Computed values

Zr2IrPt [Pmc21] | DFT-r2SCAN | spectral position of the reflectivity minimum: 670 nm | reflectance at the dip: 47 %
Sc₄ZrCo [P4/mmm] | DFT-r2SCAN | spectral position of the reflectivity minimum: 410 nm | reflectance at the dip: 43 %
Ta5Al3B [P63/mcm] | DFT-r2SCAN | spectral position of the reflectivity minimum: 690 nm | reflectance at the dip: 53 %
LaSc2Zn3 [P4/mmm] | DFT-r2SCAN | spectral position of the reflectivity minimum: 650 nm | reflectance at the dip: 52 %
Sc₅IrCu₄ [P4/mmm] | DFT-r2SCAN | spectral position of the reflectivity minimum: 460 nm | reflectance at the dip: 30 %
HfRh₃Ge₂ [P6₃/mmc] | DFT-r2SCAN | spectral position of the reflectivity minimum: 450 nm | reflectance at the dip: 44 %
Y3RuIn2 [Cmmm] | DFT-r2SCAN | spectral position of the reflectivity minimum: 540 nm | reflectance at the dip: 48 %
Hf2Rh3In [P-3m1] | DFT-r2SCAN | spectral position of the reflectivity minimum: 580 nm | reflectance at the dip: 36 %
Ca2Au3Zn [Pmm2] | DFT-r2SCAN | spectral position of the reflectivity minimum: 600 nm | reflectance at the dip: 49 %
BaPd₂GeSb [P4/nmm] | DFT-r2SCAN | spectral position of the reflectivity minimum: 460 nm | reflectance at the dip: 21 %
IrTe₂ [C2] | r²SCAN+rVV10 | spectral position of the reflectivity minimum: 560 nm | reflectance at the dip: 47 %
Hf3Pd4 [R-3] | DFT-r2SCAN | spectral position of the reflectivity minimum: 410 nm | reflectance at the dip: 37 %
SrAu₂Zn₂In [P-3m1] | DFT-r2SCAN | spectral position of the reflectivity minimum: 460 nm | reflectance at the dip: 63 %
Ca2Mg3Ni2 [C2/m] | DFT-r2SCAN | spectral position of the reflectivity minimum: 560 nm | reflectance at the dip: 60 %
Y₃Rh₃InSn₂ [Amm2] | DFT-r2SCAN | spectral position of the reflectivity minimum: 670 nm | reflectance at the dip: 43 %
Sc₆Te₃SeS₂ [C2/m] | DFT-r2SCAN | spectral position of the reflectivity minimum: 440 nm | reflectance at the dip: 24 %
Ca2Ge3 [Cmcm] | DFT-r2SCAN | spectral position of the reflectivity minimum: 480 nm | reflectance at the dip: 37 %
NbMnIrGa [F-43m] | DFT-r2SCAN | spectral position of the reflectivity minimum: 460 nm | reflectance at the dip: 45 %
Ca₃Pd₂Sn₄ [C2/m] | DFT-r2SCAN | spectral position of the reflectivity minimum: 600 nm | reflectance at the dip: 46 %
Mn3Sn [Fm-3m] | DFT-r2SCAN | spectral position of the reflectivity minimum: 410 nm | reflectance at the dip: 40 %
CrIrBe4 [F-43m] | DFT-r2SCAN | spectral position of the reflectivity minimum: 460 nm | reflectance at the dip: 43 %
MnIrZnGa [F-43m] | DFT-r2SCAN | spectral position of the reflectivity minimum: 410 nm | reflectance at the dip: 34 %
Sn₅Te₆ [C2/m] | r²SCAN+rVV10 | spectral position of the reflectivity minimum: 510 nm | reflectance at the dip: 55 %
Pd5ZnAl4 [P4/mmm] | DFT-r2SCAN | spectral position of the reflectivity minimum: 450 nm | reflectance at the dip: 20 %
Y₃SbS₂ [P-3m1] | DFT-r2SCAN | spectral position of the reflectivity minimum: 450 nm | reflectance at the dip: 22 %
Mo₂PtC [P-3m1] | DFT-r2SCAN | spectral position of the reflectivity minimum: 450 nm | reflectance at the dip: 49 %
La₄BiAs₂P [P2/m] | r²SCAN+rVV10 | spectral position of the reflectivity minimum: 540 nm | reflectance at the dip: 30 %
Ca₂ScZrSb₄ [P2/m] | r²SCAN+rVV10 | spectral position of the reflectivity minimum: 460 nm | reflectance at the dip: 29 %
MgPtCuZn [F-43m] | DFT-r2SCAN | spectral position of the reflectivity minimum: 420 nm | reflectance at the dip: 39 %
ZrCo₂Zn [Fm-3m] | DFT-r2SCAN | spectral position of the reflectivity minimum: 550 nm | reflectance at the dip: 50 %
Ca₂NiZn₃Ga₄ [P-4m2] | DFT-r2SCAN | spectral position of the reflectivity minimum: 480 nm | reflectance at the dip: 52 %
Rb₂SrInSb₂ [Ibam] | r²SCAN+rVV10 | spectral position of the reflectivity minimum: 530 nm | reflectance at the dip: 28 %